| formula | case | method | remark | result |
|---|---|---|---|---|
| Ga dangling bond with two As and one O back-bond near the Al2O3/cation-terminated In0.5Ga0.5As(001) interface | 0.5 Å into the In0.5Ga0.5As from interface 2, the lower cation-terminated (001) face of In0.5Ga0.5As against Al2O3, total charge 0, reaction: Ga• + H2 → Ga-H + H | r²SCAN | one path at one site in one model; the released atom ends up bonded, not free; not checked against measurements | transition-state energy relative to the isolated neutral dangling bond and gas-phase H2 0.98 eV; reaction energy from isolated reactants to isolated products 1.65 eV |
| •N=Si2 center near the interface of Si3N4 on Si(001) | 3.0 Å into the amorphous Si3N4 from interface 1, total charge 0, reaction: N• + H2 → N-H + H | HISS | one path at one site in one model; the released atom ends up bonded, not free; an end point may not be fully relaxed; more than one step, with one saddle converged; not checked against measurements | transition-state energy relative to the isolated neutral dangling bond and gas-phase H2 0.73 eV |
| unsaturated bond on a Ge atom bonded to three other Ge atoms, close to the interface of SiO2 on Ge(001) | 1.1 Å into the Ge from interface 2, total charge 0, reaction: Ge• + H2 → Ge-H + H | RPBE | one path at one site in one model; a doubtful saddle; no saddle lies above both ends; not checked against measurements | transition-state energy relative to the isolated neutral dangling bond and gas-phase H2 1.84 eV |
| 2Si+1Ga-backed N dangling-bond trap near Si3N4 on polar-face Al0.25Ga0.75N | 1.5 Å into the amorphous Si3N4 from interface 1, the metal face, (0001), of Al0.25Ga0.75N against Si3N4, total charge 0, reaction: N• + H2 → N-H + H | HSE06 | one path at one site in one model; the bonds that change differ from those named; the released atom ends up bonded, not free; more than one step, with one saddle converged; not checked against measurements | transition-state energy relative to the isolated neutral dangling bond and gas-phase H2 1.06 eV |